According to PBEsol, AgBi2PO6 (P2/m) (remark: doubtful: the cell and its end members may not have kept one structure) has an energy of mixing from AgBi3O6 and AgP3O6 in the P2/m structure of 341.2 meV/atom.